Calculated properties

Li4Fe3Cr3Sb2O16 [Cm] / r2SCAN+U / incompressibility: 156 GPa
In1 K1 O2 [R-3m] / r2SCAN+rVV10 / shear modulus: 57 GPa / elastic modulus: 144 GPa
Ca3 O4 Sr1 [Cmmm] / r2SCANh / net magnetic moment μ: 0.00 Bohr magnetons per atom
B1 Pt2 Sc1 [P6222], (10-11) face / DFT-r2SCAN / workfunction: 3.61 eV